First-principles data

compound & case & method & remark & result \\
\hline
hydrogen-terminated Si(111) surface with one H atom bonded to each topmost Si & reaction Si-H* + SiCl4 → Si-SiCl3* + HCl (ligand exchange on a hydrogen-ended surface), computational cell spanning 1.15 nm^2 & r²SCAN+rVV10 & its k-points omit Γ, so the gap may be too wide & slab LUMO energy relative to vacuum after the reaction step (any gaseous product removed) -3.94 eV \\
H-capped (2×2) InP(001) & reaction Si2H6(g) + H* → SiH3* + SiH4(g) (exchange with a surface group; the molecule's Si atom bonds to the surface group's H atom, and the rest of the molecule stays on the surface) at a surface P atom, one H on each dimer, 1.39 nm² cell & r²SCAN+rVV10 & its k-points omit Γ, so the gap may be too wide & slab LUMO energy relative to vacuum after the reaction step (any gaseous product removed) -3.52 eV \\
(101) surface of α-cristobalite SiO$_2$ with 4.9 Q³ silanols per nm² & reaction O-AlMe(OiPr)* + NH2 → O-Al(OiPr)(CH2)* + NH3 (hydrogen abstraction by a radical; following O-H* + AlMe2(OiPr) → O-AlMe(OiPr)* + CH4; the grafted Al is bonded to one O and one OH of the surface), computational cell spanning 1.63 nm^2 & HSE06-D3(BJ)//r²SCAN+rVV10 & - & slab LUMO energy relative to vacuum after the reaction step (any gaseous product removed) -2.47 eV \\
dimerized Si$_{0.5}$Ge$_{0.5}$(100) with OH at the Si end and H at the Ge end of each dimer, on alternating sides of the row & etch step (*Ge)2(*GeH)Si(OH) + HBr(g) → (*Ge)2(*GeH)SiBr + H2O(g) (HBr replacing OH), Si site with initial bond lengths Si-O 1.66 Å and Si-Ge 2.39, 2.39, 2.46 Å, breaking the 1.66 Å bond, 1.22 nm² cell & r²SCAN+rVV10 & its k-points omit Γ, so the gap may be too wide; one random arrangement of the alloy & lowest unoccupied energy level of the slab relative to vacuum after the reaction step and removal of any gaseous product -3.39 eV \\